Task: estimate the HISS result for a onefold-coordinated O atom bonded to a single Si near the interface of amorphous SiO$_2$ on monolayer MoS$_2$ (1.6 Å into the amorphous SiO2 from interface 1, total charge 0, reaction: O-H + H′2 → O-H′ + HH′) (remark: one path at one site in one model; the same calculation in HSE06 missed its lab check).
Answer: energy of the initial state relative to the neutral passivated site alone and H2 in the gas -0.05 eV, energy of the transition state relative to the neutral passivated site alone and H2 in the gas 2.26 eV and energy of the final state relative to the neutral passivated site alone and H2 in the gas -0.05 eV